Simulation summary

corundum (aluminum(III) oxide), vacancy–hafnium complex (Vac(O)–Hf(Al)), most stable geometry for each charge state by HSE06 (remark: the spin is unsure; the supercell may bias an open shell's anisotropy; not checked against measurements) -> transition level above the valence band top at a hydrostatic volume change of -1.5% (0/-1) 6.628 eV, transition level above the valence band top at a hydrostatic volume change of +1.5% (0/-1) 6.519 eV, transition level above the valence band top at -2% biaxial strain in the (001) plane (0/-1) 6.652 eV, transition level above the valence band top at +2% biaxial strain in the (001) plane (0/-1) 6.309 eV, transition level above the valence band top at -1% strain under uniaxial stress along [100] in the most favourable orientation (0/-1) 6.568 eV, transition level above the valence band top at +1% strain under uniaxial stress along [100] in the most favourable orientation (0/-1) 6.505 eV